DFT results

When the reaction O-H* + AlH3(NMe3) → O-AlH2(NMe3)* + H2 (first ligand exchange) on α-cristobalite SiO<sub>2</sub>(101) with a single-silanol surface concentration of 4.9 × 10¹⁴ cm⁻² (in-plane supercell area of 1.63 nm²) is calculated with transition-state theory on r2SCAN+rVV10 (remark: this method missed its lab check on barriers), the common logarithm of the rate coefficient in s⁻¹ for reaction from the adsorbed state at T = 300 °C is 8.1 and the common logarithm of the rate coefficient in s⁻¹ for reaction from the adsorbed state at T = 400 °C is 8.7. We ran transition-state theory on HSE06-D3(BJ)//r2SCAN+rVV10 on the etch step (*N)2(*NH)Si(NH2) + HI(g) → (*N)2(*NH)SiI + NH3(g) (HI replacing NH2) on NH<sub>2</sub>/NH-terminated β-Si<sub>3</sub>N<sub>4</sub>(0001) (6.0 and 6.0 nm⁻², respectively) (surface area of 1.50 nm² per cell) (remark: r2SCAN+rVV10 missed its lab check on barriers; a higher saddle may lie on the way; the saddle covers only a later part of the step; the saddle may be that of another motion) and found that its log10 of the unimolecular rate constant in s⁻¹ at 25 °C, adsorbed state to transition state is -20.7, its log10 of the unimolecular rate constant in s⁻¹ at 250 °C, adsorbed state to transition state is -5.9 and its log10 of the unimolecular rate constant in s⁻¹ at 600 °C, adsorbed state to transition state is 2.1. We ran transition-state theory on HSE06-D3(BJ)//r2SCAN+rVV10 on the reaction O-InMe(dmp)* + H2O → O-In(OH)(dmp)* + CH4 (co-reactant's ligand exchange; following O-H* + InMe2(dmp) → O-InMe(dmp)* + CH4; the grafted In is bonded to two OH of the surface; dmp = 3-dimethylaminopropyl) on (010)-oriented β-Ga<sub>2</sub>O<sub>3</sub> with a hydroxylated surface, 5.8 terminal and 5.8 bridge-bonded OH per nm² (A = 1.37 nm² per surface cell) (remark: r2SCAN+rVV10 missed its lab check on barriers; a higher saddle may lie on the way; the barrier may be largely the molecule's release from another site) and found that its log10 of the rate coefficient in s⁻¹ for crossing the barrier out of the adsorbed state at 300 °C is 0.2 and its log10 of the rate coefficient in s⁻¹ for crossing the barrier out of the adsorbed state at 400 °C is 1.9. We ran transition-state theory on r2SCAN+rVV10 on the etch step *NH2 + *NH → *N + NH3(g) (NH3 forming from NH2 and a neighbouring NH; once the site has reacted with 3 HBr) on AlN(10-10) (clean surface) (simulation cell of 0.93 nm²) (remark: not checked against measurements; the initial surface may have a lower form; the products lie above the transition state) and found that its log10(k/s⁻¹) for barrier crossing at 25 °C is -37.4, its log10(k/s⁻¹) for barrier crossing at 250 °C is -15.5 and its log10(k/s⁻¹) for barrier crossing at 600 °C is -3.8. When the reaction N-Ti(NEtMe)3* + NH3 → N-Ti(NH2)(NEtMe)2* + HNEtMe (co-reactant's ligand exchange; following N-H* + Ti(NEtMe)4 → N-Ti(NEtMe)3* + HNEtMe; the grafted Ti is bonded to one N of the surface) on TiN(111), with a full layer of NH in the places of the next N (0.93 nm² cell) is calculated with transition-state theory on r2SCAN+rVV10 (remark: this method missed its lab check on barriers; a lower path may exist), the log10 of the rate coefficient in s⁻¹ for crossing the barrier out of the adsorbed state at 300 °C is -4.2 and the log10 of the rate coefficient in s⁻¹ for crossing the barrier out of the adsorbed state at 400 °C is -1.9. We ran transition-state theory on RPBE//r2SCAN+rVV10 on the reaction WCl4* → WCl3* + Cl* (further dissociation; following WCl5 → WCl4* + Cl*; the grafted W is bonded to three Pt of the surface) on adsorbate-free Pt(111) (A = 1.07 nm² per surface cell) (remark: not checked against measurements; its electronic state is in doubt) and found that its log10 of the rate constant in s⁻¹ at 100 °C is 11.7, its log10 of the rate constant in s⁻¹ at 200 °C is 11.8, its log10 of the rate constant in s⁻¹ at 300 °C is 12.0 and its log10 of the rate constant in s⁻¹ at 400 °C is 12.1. When the reaction Si-H* + SiH3(NiPr2) → Si-NiPr2* + SiH4 (ligand's swap with surface hydrogen) on Si(100)-(2×1):H (one H per dimer atom) (in-plane supercell area of 1.18 nm²) is calculated with transition-state theory on HSE06-D3(BJ)//r2SCAN+rVV10 with a ωB97M-V cluster correction (remark: not checked against measurements; a higher saddle may lie on the way), the common logarithm of the rate coefficient in s⁻¹ for reaction from the adsorbed state at T = 100 °C is -10.7, the common logarithm of the rate coefficient in s⁻¹ for reaction from the adsorbed state at T = 200 °C is -5.9, the common logarithm of the rate coefficient in s⁻¹ for reaction from the adsorbed state at T = 300 °C is -2.7 and the common logarithm of the rate coefficient in s⁻¹ for reaction from the adsorbed state at T = 400 °C is -0.5. When the reaction O-H* + Ga2Cl6 → O-Ga2Cl5* + HCl (first ligand exchange) on hydroxylated α-Al<sub>2</sub>O<sub>3</sub> substrate, (0001) face, bridging OH site density 15.3 nm⁻² (A = 1.37 nm² per surface cell) is calculated with transition-state theory on RPBE//r2SCAN+rVV10 (remark: r2SCAN+rVV10 missed its lab check on barriers; a barrierless path may exist; a higher saddle may lie on the way), the log10 of the rate coefficient in s⁻¹ for crossing the barrier out of the adsorbed state at 100 °C is -0.2, the log10 of the rate coefficient in s⁻¹ for crossing the barrier out of the adsorbed state at 200 °C is 2.7, the log10 of the rate coefficient in s⁻¹ for crossing the barrier out of the adsorbed state at 300 °C is 4.5 and the log10 of the rate coefficient in s⁻¹ for crossing the barrier out of the adsorbed state at 400 °C is 5.8. When the reaction I* + H* → HI(g) (recombinative desorption) at an adatom and the nearest rest atom (Ge-I and Sn-H) on otherwise clean Ge(111)-(2×2) with adatoms (A = 1.66 nm² per surface cell) is calculated with transition-state theory on r2SCAN+rVV10 (remark: this method missed its lab check on barriers; the products lie above the transition state; the saddle may be that of another motion), the log10 of the rate constant in s⁻¹ at 300 °C is 4.5, the log10 of the rate constant in s⁻¹ at 400 °C is 5.8 and the log10 of the rate constant in s⁻¹ at 500 °C is 6.7. We ran transition-state theory on HSE06-D3(BJ)//r2SCAN+rVV10 on the etch step (*Si)2(*SiF)GeF + HF(g) → (*Si)2GeF2 + *SiHF (HF breaking the Ge-Si dimer bond) on Si<sub>0.5</sub>Ge<sub>0.5</sub>(100)-(2×1) slab with every dimer atom bonded to a single F (Ge site with initial d(Ge–F) = 1.74 Å and d(Ge–Si) = 2.40, 2.41, 2.46 Å, 1.22 nm² supercell) (remark: r2SCAN+rVV10 missed its lab check on barriers; one random arrangement of the alloy) and found that its log10 of the unimolecular rate constant in s⁻¹ at 25 °C, adsorbed state to transition state is -15.1, its log10 of the unimolecular rate constant in s⁻¹ at 250 °C, adsorbed state to transition state is -3.1 and its log10 of the unimolecular rate constant in s⁻¹ at 600 °C, adsorbed state to transition state is 3.3. We ran transition-state theory on RPBE//r2SCAN+rVV10 on the reaction Ga(C2H5)3(g) → Ga(C2H5)2* + C2H5* (dissociative adsorption; Ga(C2H5)2 goes to the N atom and C2H5 to the In atom) at two bonded surface atoms (bare In and bare N) on clean (10-10) face of InN (A = 1.61 nm² per surface cell) (remark: r2SCAN+rVV10 missed its lab check on barriers) and found that its log10 of the rate coefficient in s⁻¹ for crossing the barrier out of the adsorbed state at 550 °C is 12.3 and its log10 of the rate coefficient in s⁻¹ for crossing the barrier out of the adsorbed state at 700 °C is 12.4. We ran transition-state theory on r2SCAN+rVV10 on the etch step Br2(g) → Br (on 1 Hf and 1 O) + Br (on 1 Hf) (Br2 breaking its Br-Br bond) on bare amorphous HfO2 (1.19 nm² cell) (remark: not checked against measurements; a lower path may exist; one patch of a glass that a learned potential made) and found that its log10 of the rate constant for crossing the barrier from the initial state, in s⁻¹, at 25 °C is 9.8, its log10 of the rate constant for crossing the barrier from the initial state, in s⁻¹, at 250 °C is 11.0 and its log10 of the rate constant for crossing the barrier from the initial state, in s⁻¹, at 600 °C is 11.6. We ran transition-state theory on HSE06-D3(BJ)//r2SCAN+rVV10 on the reaction H* + H* → H2(g) (recombinative desorption) at two neighbouring top atoms (Ga-H and Ga-H) on H-covered In0.25Ga0.75N(0001) (H on three top atoms in four, 1.11 nm² cell) (remark: r2SCAN+rVV10 missed its lab check on barriers; one random arrangement of the alloy) and found that its log10 of the rate constant in s⁻¹ at 700 °C is 1.5, its log10 of the rate constant in s⁻¹ at 900 °C is 3.8 and its log10 of the rate constant in s⁻¹ at 1100 °C is 5.4. We ran transition-state theory on HSE06-D3(BJ)//r2SCAN+rVV10 on the reaction CH3* + H* → CH4(g) (recombinative desorption) at neighbouring atoms of two dimers in one row (Ge-CH3 and Ge-H) on otherwise clean Ge(001)-2×1 (2.56 nm² cell) (remark: r2SCAN+rVV10 missed its lab check on barriers) and found that its log10 of the rate constant in s⁻¹ at 300 °C is -10.3, its log10 of the rate constant in s⁻¹ at 400 °C is -6.8 and its log10 of the rate constant in s⁻¹ at 500 °C is -4.2. When the etch step *NbOF + *F → NbOF2(g) (the Nb is an adatom, and takes F from the terrace) on Nb(110) whose terrace holds 7.3 F atoms per nm² (surface area of 1.23 nm² per cell) is calculated with transition-state theory on RPBE//r2SCAN+rVV10 (remark: not checked against measurements; a higher saddle may lie on the way; a structure isn't fully relaxed; its electronic state is in doubt; the products lie above the transition state), the log10 of the rate constant for crossing the barrier (in s⁻¹) at 25 °C is 9.5, the log10 of the rate constant for crossing the barrier (in s⁻¹) at 250 °C is 11.3 and the log10 of the rate constant for crossing the barrier (in s⁻¹) at 600 °C is 12.3. When the reaction Cl* + SiH3* → SiH3Cl (ligand's removal by a reducing agent's fragment; following SiH3Cl → SiH3* + Cl*; the grafted Si is bonded to one Al of the surface) on adsorbate-free Al(111) (A = 1.10 nm² per surface cell) is calculated with transition-state theory on RPBE//r2SCAN+rVV10 (remark: not checked against measurements), the log10 of the rate constant in s⁻¹ at 100 °C is -3.6, the log10 of the rate constant in s⁻¹ at 200 °C is -0.4, the log10 of the rate constant in s⁻¹ at 300 °C is 1.8 and the log10 of the rate constant in s⁻¹ at 400 °C is 3.3. We ran transition-state theory on HSE06-D3(BJ)//r2SCAN+rVV10 on the reaction TiCl4 → TiCl3* + Cl* (dissociative adsorption) on bare amorphous InGaZnO4 (1.16 nm² cell) (remark: r2SCAN+rVV10 missed its lab check on barriers; a lower path may exist; one patch of a glass that a learned potential made) and found that its common logarithm of the rate coefficient in s⁻¹ for reaction from the adsorbed state at T = 100 °C is 7.0, its common logarithm of the rate coefficient in s⁻¹ for reaction from the adsorbed state at T = 200 °C is 8.2, its common logarithm of the rate coefficient in s⁻¹ for reaction from the adsorbed state at T = 300 °C is 8.9 and its common logarithm of the rate coefficient in s⁻¹ for reaction from the adsorbed state at T = 400 °C is 9.4. When the etch step SF4(g) → 2 F (each on 1 In) + SF2 (on 1 As) (SF4 breaking its S-F bond) on bare InAs(110) (1.57 nm² cell) is calculated with transition-state theory on r2SCAN+rVV10 (remark: not checked against measurements; the saddle may be that of another motion), the log10 of the rate constant for crossing the barrier from the initial state, in s⁻¹, at 25 °C is 10.9, the log10 of the rate constant for crossing the barrier from the initial state, in s⁻¹, at 250 °C is 11.5 and the log10 of the rate constant for crossing the barrier from the initial state, in s⁻¹, at 600 °C is 11.8. We ran transition-state theory on r2SCAN+rVV10 on the reaction Mg(C5H5)2(g) → MgC5H5* + C5H5* (dissociative adsorption; MgC5H5 goes to the P atom and C5H5 to the Ga atom) at two bonded surface atoms (bare Ga and bare P) on clean (110) face of GaP (A = 1.25 nm² per surface cell) (remark: this method missed its lab check on barriers) and found that its log10 of the rate coefficient in s⁻¹ for crossing the barrier out of the adsorbed state at 400 °C is 3.5, its log10 of the rate coefficient in s⁻¹ for crossing the barrier out of the adsorbed state at 550 °C is 5.2 and its log10 of the rate coefficient in s⁻¹ for crossing the barrier out of the adsorbed state at 700 °C is 6.4. When the reaction PH3(g) → PH2* + H* (dissociative adsorption) at the two atoms of one dimer (bare Si and bare Si) on 2×1-reconstructed 3C-SiC(001) surface, otherwise fully H-terminated (A = 1.52 nm² per surface cell) is calculated with transition-state theory on HSE06-D3(BJ)//r2SCAN+rVV10 (remark: r2SCAN+rVV10 missed its lab check on barriers), the log10 of the rate coefficient in s⁻¹ for crossing the barrier out of the adsorbed state at 1100 °C is 11.2, the log10 of the rate coefficient in s⁻¹ for crossing the barrier out of the adsorbed state at 1350 °C is 11.5 and the log10 of the rate coefficient in s⁻¹ for crossing the barrier out of the adsorbed state at 1600 °C is 11.6. When the etch step *OH + *OH → *O + H2O(g) (H2O forming from OH and a neighbouring OH; once the site has reacted with 2 HCl) on bare rutile GeO2(110) (1.07 nm² cell) is calculated with transition-state theory on RPBE//r2SCAN+rVV10 (remark: not checked against measurements; sensitive to the slab's thickness; the initial surface may have a lower form; the products lie above the transition state), the log10(k/s⁻¹) for barrier crossing at 25 °C is -17.5, the log10(k/s⁻¹) for barrier crossing at 250 °C is -4.1 and the log10(k/s⁻¹) for barrier crossing at 600 °C is 3.0. When the reaction O-Ti(OEt)3* + H2O → O-Ti(OH)(OEt)2* + EtOH (co-reactant's ligand exchange; following O-H* + Ti(OEt)4 → O-Ti(OEt)3* + EtOH; the grafted Ti is bonded to one O and one OH of the surface) on hydroxylated anatase-phase TiO<sub>2</sub> (001), terminal OH site density 4.7 per nm² (A = 1.28 nm² per surface cell) is calculated with transition-state theory on rev-vdW-DF2//r2SCAN+rVV10 (remark: r2SCAN+rVV10 missed its lab check on barriers; the products lie above the transition state), the log10 of the rate coefficient in s⁻¹ for crossing the barrier out of the adsorbed state at 300 °C is 8.9 and the log10 of the rate coefficient in s⁻¹ for crossing the barrier out of the adsorbed state at 400 °C is 9.6. When the reaction PH2C(CH3)3(g) → PHC(CH3)3* + H* (dissociative adsorption; PHC(CH3)3 goes to the Al atom and H to the Sb atom) at two bonded surface atoms (bare Al and bare Sb) on clean (110) face of AlSb (A = 1.61 nm² per surface cell) is calculated with transition-state theory on HSE06-D3(BJ)//r2SCAN+rVV10 (remark: r2SCAN+rVV10 missed its lab check on barriers), the log10 of the rate coefficient in s⁻¹ for crossing the barrier out of the adsorbed state at 400 °C is 1.6, the log10 of the rate coefficient in s⁻¹ for crossing the barrier out of the adsorbed state at 550 °C is 3.7 and the log10 of the rate coefficient in s⁻¹ for crossing the barrier out of the adsorbed state at 700 °C is 5.2. When the reaction Pb (adatom) + Si (top layer) → Pb (top layer) + Si (adatom) (an adatom's exchange into the top layer) on clean Si(001)-(2×1) under +1.5% biaxial strain (A = 2.44 nm² per surface cell) is calculated with transition-state theory on r2SCAN+rVV10 (remark: not checked against measurements; a bare dimer is flat rather than buckled in some state; a structure isn't fully relaxed; its electronic state is in doubt; on this stretched face a flat dimer may be lower), the log10 of the rate constant in s⁻¹ at 400 °C is -0.2, the log10 of the rate constant in s⁻¹ at 600 °C is 2.9, the log10 of the rate constant in s⁻¹ at 800 °C is 4.8 and the log10 of the rate constant in s⁻¹ at 1000 °C is 6.2. We ran transition-state theory on ωB97M-V//r2SCAN+rVV10 on the reaction O-H* + SnBr4 → O-SnBr3* + HBr (first ligand exchange) on hydroxylated bixbyite In<sub>2</sub>O<sub>3</sub>(111) surface with a bridging OH density of 3.4 nm⁻² (A = 1.78 nm² per surface cell) (remark: r2SCAN+rVV10 missed its lab check on barriers; a lower path may exist; the products lie above the transition state; the saddle may be that of another motion) and found that its log10 of the rate constant in s⁻¹ from an intermediate at 100 °C is -11.4, its log10 of the rate constant in s⁻¹ from an intermediate at 200 °C is -6.2, its log10 of the rate constant in s⁻¹ from an intermediate at 300 °C is -2.7 and its log10 of the rate constant in s⁻¹ from an intermediate at 400 °C is -0.3. We ran transition-state theory on r2SCAN+rVV10 on the etch step *Y + *OH + HF(g) + H2O(g) → *Y-F + H2O(g) + H2O(g) (HF turning OH into H2O, with H2O as the proton's relay) on hydroxylated bixbyite Y2O3(111), with 3.1 bridging OH per nm² (surface area of 1.94 nm² per cell) (remark: not checked against measurements; a lower path may exist; the products lie above the transition state) and found that its log10 of the unimolecular rate constant in s⁻¹ at 25 °C, adsorbed state to transition state is 7.0, its log10 of the unimolecular rate constant in s⁻¹ at 250 °C, adsorbed state to transition state is 9.4 and its log10 of the unimolecular rate constant in s⁻¹ at 600 °C, adsorbed state to transition state is 10.7. We ran transition-state theory on HSE06-D3(BJ)//r2SCAN+rVV10 on the reaction O-H* + ZnEt2 → O-ZnEt* + C2H6 (first ligand exchange) on hexagonal La<sub>2</sub>O<sub>3</sub>(0001) hydroxylated to 10.0 OH/nm² (A = 1.20 nm² per surface cell) (remark: r2SCAN+rVV10 missed its lab check on barriers) and found that its log10 of the rate coefficient in s⁻¹ for crossing the barrier out of the adsorbed state at 100 °C is 1.0, its log10 of the rate coefficient in s⁻¹ for crossing the barrier out of the adsorbed state at 200 °C is 3.4, its log10 of the rate coefficient in s⁻¹ for crossing the barrier out of the adsorbed state at 300 °C is 4.9 and its log10 of the rate coefficient in s⁻¹ for crossing the barrier out of the adsorbed state at 400 °C is 5.9. When the reaction OH* + EtOH → OEt* + H2O (surface group's replacement) on hydroxylated rutile SnO<sub>2</sub>(110) with terminal OH at 4.7 nm⁻² and bridging OH at 4.7 nm⁻² (A = 1.29 nm² per surface cell) is calculated with transition-state theory on rev-vdW-DF2//r2SCAN+rVV10 (remark: not checked against measurements; a lower path may exist; sensitive to the slab's thickness), the log10 of the rate coefficient in s⁻¹ for crossing the barrier out of the adsorbed state at 100 °C is 1.5, the log10 of the rate coefficient in s⁻¹ for crossing the barrier out of the adsorbed state at 200 °C is 3.9, the log10 of the rate coefficient in s⁻¹ for crossing the barrier out of the adsorbed state at 300 °C is 5.5 and the log10 of the rate coefficient in s⁻¹ for crossing the barrier out of the adsorbed state at 400 °C is 6.7. We ran transition-state theory on ωB97M-V//r2SCAN+rVV10 on the reaction PH2C(CH3)3(g) → PHC(CH3)3* + H* (dissociative adsorption; PHC(CH3)3 goes to the In atom and H to the P atom) at two bonded surface atoms (bare In and bare P) on bare A face of InP(111) reconstructed with 2×2 periodicity (A = 1.80 nm² per surface cell) (remark: r2SCAN+rVV10 missed its lab check on barriers) and found that its log10 of the rate coefficient in s⁻¹ for crossing the barrier out of the adsorbed state at 400 °C is 2.7, its log10 of the rate coefficient in s⁻¹ for crossing the barrier out of the adsorbed state at 550 °C is 4.5 and its log10 of the rate coefficient in s⁻¹ for crossing the barrier out of the adsorbed state at 700 °C is 5.8. We ran transition-state theory on r2SCAN+rVV10 on the etch step (*O)SiF3 + HCl(g) → *OH + SiClF3(g) (HCl breaking the last Si-O back bond; once the site has reacted with 2 HF; the site also has a dative bond to *NH2) on Si<sub>2</sub>N<sub>2</sub>O (amorphous, surface groups per nm²: 1.7 NH<sub>2</sub>, 3.4 OH, 3.4 NH) (reacting Si with initial Si–F 1.64, 1.64, 1.67 Å, Si–N 1.75 Å and Si–O 1.77 Å, 1.77 Å bond cleaved, 1.18 nm² supercell) (remark: this method missed its lab check on barriers; a higher saddle may lie on the way; a proton is already shared or passed in the adsorbed state; its edge-sharing tetrahedra may be unusually reactive; one patch of a glass that a learned potential made; one site of one small amorphous model; other bonds change too; the reference surface relaxed to a lower form; the surface is metastable, as it has a lower form) and found that its common logarithm of the rate coefficient in s⁻¹ for crossing the barrier from the adsorbed state at 25 °C is -33.9, its common logarithm of the rate coefficient in s⁻¹ for crossing the barrier from the adsorbed state at 250 °C is -13.7 and its common logarithm of the rate coefficient in s⁻¹ for crossing the barrier from the adsorbed state at 600 °C is -2.8. We ran transition-state theory on ωB97M-V//r2SCAN+rVV10 on the reaction C2H5* + H* → C2H6(g) (recombinative desorption) at two bonded surface atoms (In-C2H5 and Sb-H) on otherwise uncovered (110) surface of InSb (A = 1.80 nm² per surface cell) (remark: r2SCAN+rVV10 missed its lab check on barriers) and found that its log10 of the rate constant in s⁻¹ at 300 °C is -0.2, its log10 of the rate constant in s⁻¹ at 400 °C is 1.7 and its log10 of the rate constant in s⁻¹ at 500 °C is 3.2. We ran transition-state theory on HSE06-D3(BJ)//r2SCAN+rVV10 on the ligand transfer F* + TiCl4 → Cl* + TiFCl3, which hands Cl to a top La atom (originally bonded to 9 F; already with 2 Cl in place of as many F) on LaF<sub>3</sub>(0001) slab (surface area of 1.33 nm² per cell) (remark: r2SCAN+rVV10 missed its lab check on barriers; a higher saddle may lie on the way; other bonds change too; the products lie above the transition state) and found that its log10 of the unimolecular rate constant in s⁻¹ at 150 °C, adsorbed state to transition state is 9.9, its log10 of the unimolecular rate constant in s⁻¹ at 250 °C, adsorbed state to transition state is 10.5 and its log10 of the unimolecular rate constant in s⁻¹ at 350 °C, adsorbed state to transition state is 10.9.